{"formula": "bare m-HfO2(001) surface", "case": "etch step *HfF2 + HF(g) → *HfF2-F + H (on 1 O), where F is shared with Hf (HF splitting its H-F bond; once the site has reacted with 2 HF), 1.06 nm² supercell", "xc": "ωB97M-V//r2SCAN+rVV10", "remark": "not checked against measurements; the product is barely a minimum; the surface is metastable, as it has a lower form", "energy of the product relative to the separated reactants [eV]": -0.25}
{"formula": "α-quartz SiO2(0001) slab with 9.7 F nm⁻² on the surface", "case": "etch step (*O)2SiF2 + CF3(g) → (*O)SiF2(CF3) + *O• (CF3• breaking the Si-O back bond, from the Si side), 1.44 nm² supercell", "xc": "r2SCAN+rVV10", "remark": "this method missed its lab check on barriers; semilocal DFT tends to lower or remove radicals' barriers", "energy barrier from the adsorbed state [eV]": 2.77, "TS energy relative to separated reactants [eV]": 2.56, "barrier height for the reverse reaction [eV]": 0.13, "overall barrier (largest rise from any state to a later one) [eV]": 2.77}